formula	space group	system	method	remark	result
skutterudite iridium triantimonide	-	calculated at 300 K	r2SCAN	-	cubic anharmonicity of the forces at classical thermal amplitudes as a percentage of the harmonic term 13; percent of heat-carrying phonon scattering due to four-phonon processes 3; off-diagonal contribution to lattice thermal conductivity in percent 1
amorphous Al0.7Ga0.3O1.09N0.27/InAs insulator-semiconductor interface	-	-	r2SCAN	a learned potential made the glass; this method failed its lab check	gate insulator density ρ_ins 3.765 g/cm3; optical dielectric constant of the insulator 3.297
Se3TiV	No. 148	-	r2SCAN+SOC	-	MCA constant 0.030 MJ/m³; MCA energy 0.019 meV per magnetic atom
BIr2MgNi	No. 123	193Ir Mössbauer resonance	r2SCAN	-	electric quadrupole splitting at the iridium nucleus 3.96 mm/s; electric field gradient V_zz at Ir 22.6 ×10²¹ V/m²; EFG asymmetry parameter η at the Ir site 0.94
AuCuIr	No. 129	-	r2SCAN	-	electric field gradient V_zz at Au 8.23 ×10²¹ V/m²; EFG asymmetry parameter η at the Au site 0.00; abs(C_Q) for Au 109 MHz; highest ν_NQR(Au) 54.4 MHz
BCMn2Zr	No. 63	-	r2SCAN	-	θ_CW -125 K
rhombohedral Bi2GeTe4 (0001)/orthorhombic SrV2O6 (100)	-	-	r2SCAN+rVV10 with HSE06 band edges	this method missed its lab check	CBO (film relative to the substrate) -0.52 eV
NiPt	Pmmn	-	r2SCAN+SOC	-	MCA energy 1.3 meV per magnetic atom
K3NpPu3S8	R-3m	-	r2SCAN+rVV10	-	theoretical energy gap including spin-orbit interaction 0.27 eV
AuLa5Pt4	No. 71	-	r2SCAN	-	electric field gradient V_zz at Au 7.40 ×10²¹ V/m²; EFG asymmetry parameter η at the Au site 0.18; abs(C_Q) for Au 97.9 MHz; highest ν_NQR(Au) 49.2 MHz
Pd4PtV5	No. 123	-	r2SCAN+SOC	-	MCA constant -0.78 MJ/m³; MCA energy -0.14 meV per magnetic atom
IrLa2Ni	No. 38	193Ir Mössbauer resonance	r2SCAN	-	electric quadrupole splitting at the iridium nucleus 2.45 mm/s; electric field gradient V_zz at Ir 15.8 ×10²¹ V/m²; EFG asymmetry parameter η at the Ir site 0.20
SrY2S4	Cmcm	-	r2SCAN+SOC	-	intrinsic c-axis thermopower at 900 K 173 uV/K
PtRhSr6	No. 163	-	r2SCAN	-	electric field gradient V_zz at Pt 0.94 ×10²¹ V/m²; EFG asymmetry parameter η at the Pt site 0.00
C2/m Al2O3(100) on I41/amd NbBO4(110)	-	-	r2SCAN+rVV10 with HSE06 band edges	-	VBO (film relative to the substrate) 1.42 eV; CBO (film relative to the substrate) 3.75 eV
Fe4GaIr	No. 123	-	r2SCAN	-	electric field gradient V_zz at Ir -6.44 ×10²¹ V/m²; EFG asymmetry parameter η at the Ir site 0.00; abs(C_Q) for Ir 127 MHz; highest ν_NQR(Ir) 63.5 MHz
Cu2In2S5Zn	No. 8	neutral Zn vacancy, zinc chemical potential at its upper limit	r2SCAN	ends as Cu on Zn's site beside a vacancy of Cu	total moment difference (final − initial) 0.0 μ_B
GeO4Ti	No. 65	Ti self-interstitial	r2SCAN with HSE06 band edges	further charges may be stable	charge-state transition level (4+/3+) under the CBM 0.31 eV
BaO9RbScSi3	No. 14	O vacancy, atomic position 4e: 0.1, 0.71, 0.0	r2SCAN with HSE06 band edges	further charges may be stable	charge-state transition level (2+/0) referenced to the VBM 3.45 eV; charge-state transition level (2+/0) under the CBM 3.05 eV
B2C2Mg	No. 64	N-for-C substitution, atomic position 8e: 0.25, 0.43, 0.25	HSE06	-	charge-state transition level (+/0) referenced to the VBM 1.84 eV
AuCaGa2Rh	No. 129	197Au Mössbauer resonance	r2SCAN	-	electric quadrupole splitting at the gold nucleus 1.48 mm/s; electric field gradient V_zz at Au 14.0 ×10²¹ V/m²; EFG asymmetry parameter η at the Au site 0.00
GaGeTe on SnS	-	-	r2SCAN+rVV10	-	interfacial dipole shift -0.077 eV
defect chalcopyrite zinc thiogallate	No. 82	Ga self-interstitial, Δμ at the growth limit of lowest defect ΔH_f	r2SCAN with HSE06 band edges	-	charge-state +3 formation energy (E_F at the VB maximum) -3.89 eV; charge-state +2 formation energy (E_F at the VB maximum) -1.45 eV
MgPdPt	No. 194	-	r2SCAN	-	electric field gradient V_zz at Pt -6.79 ×10²¹ V/m²; EFG asymmetry parameter η at the Pt site 0.00
CsSb2S4	P-1	electrons	r2SCAN+SOC	-	Seebeck coefficient at 300 K and a carrier concentration of 1e+21 cm⁻³ -19 uV/K
Al3Au2Hf3Pd	No. 189	197Au Mössbauer resonance	r2SCAN	-	electric quadrupole splitting at the gold nucleus -2.01 mm/s; electric field gradient V_zz at Au -18.9 ×10²¹ V/m²; EFG asymmetry parameter η at the Au site 0.00
B-niobium pentoxide	-	Nb self-interstitial	r2SCAN with HSE06 band edges	further charges may be stable	number of unpaired spins in charge state +4 1
FeO8S2Tl	No. 148	-	r2SCAN+SOC	-	m_orb(Fe) for M ∥ [0.02 1 −0.01] 0.015 μ_B; m_orb(Fe) for M ∥ [1 0.46 −0.08] 0.015 μ_B
La2Pd3Sb4Ti	No. 115	-	r2SCAN+SOC	-	local orbital moment on La for spin quantisation along the c axis -0.008 μ_B; orbital magnetic moment of lanthanum with spins along the a axis -0.009 μ_B; orbital magnetic moment of titanium with spins along the a axis -0.045 μ_B
Pt2AuS4	P2/m	-	r2SCAN	-	electric field gradient V_zz at Au -23.8 ×10²¹ V/m²; EFG asymmetry parameter η at the Au site 0.80; abs(C_Q) for Au 315 MHz; highest ν_NQR(Au) 174 MHz
F9Hg2KRb3	No. 164	-	r2SCAN	-	electric field gradient V_zz at Hg 4.14 ×10²¹ V/m²; EFG asymmetry parameter η at the Hg site 0.00
Ba12Sr3In	P4/mmm	-	r2SCAN	-	electric field gradient V_zz at In 7.57 ×10²¹ V/m²; EFG asymmetry parameter η at the In site 0.00; abs(C_Q) for In 141 MHz; highest ν_NQR(In) 23.6 MHz